DFT results

We ran DD-r2SCANH on rhombohedral aluminum carbide (R-3m) (-3% equibiaxial strain in (10-10)) and found that its computed direct gap Eg,dir is 2.943 eV. We ran PBEsol on full-Heusler NbFe2Al (Fm-3m) (+1% equibiaxial strain in (110)) and found that its lowest zone-center optical phonon frequency (negative if imaginary) is 226.7 1/cm. We ran MVS on dizirconium carbide (P42/mnm) and found that its mean density of states in a window of roughly ±0.2 eV centred on EF is 0.608 states/eV per atom. We ran MACE-MPA-0 (machine-learned potential) on ordered LaAl0.75Ga0.25 (Cm) and found that its atomic volume is 29.1 Å³/atom. When Ni6GaAs (P4/mmm) is calculated with PBEsol, the atomic volume is 11.0 Å³/atom. When anti-Ruddlesden–Popper Ca4Bi2O (+3% shear, axes [100] and [001]) is calculated with r²SCAN, the E_strain is 2.114 meV per atom and the shearing stress is 0.853 GPa. We ran PBEsol on YLaInSn (F-43m) (remark: without LO-TO splitting) and found that its ω_max(Γ) is 123 1/cm. We ran PBEsol on TiSn3S6Se2 (C2/m) (at the lattice parameters of HfSn3S6Se2) (remark: doubtful: the gap is so narrow that the bands may be crossed or inverted) and found that its computed direct gap Eg,dir is 0.180 eV.